DFT results

| formula | system | theory | remark | thermodynamic transition level ε(+4/+3) relative to the valence band maximum of amorphous InGaZnO₄ [eV] |
|---|---|---|---|---|
| C_O with added F near the a-SiO₂/a-InGaZnO₄ interface | within non-crystalline InGaZnO₄, 1.7 Å from interface no. 1 | TASK | one site in one model; a metastable level in HSE06; the glass itself may hold the carrier; the passivant doesn't stay bonded at the defect; includes a wider rearrangement of the stack; an unsure charge correction; the same calculation in HSE06 missed its lab check | 0.83 |